First-principles data

Crystal	Space group	System	Method	Result
hexagonal BaMgCu2	P63/mmc, hexagonal	-	HSE06	calculated VBM–CBM gap 0.00 eV
orthorhombic Y6Rh5Ga	Immm, orthorhombic	(001)-oriented surface, thickness t = 7.2 Å	N12	D(E) averaged from about 0.2 eV below to about 0.2 eV above EF 0.757 states/eV per atom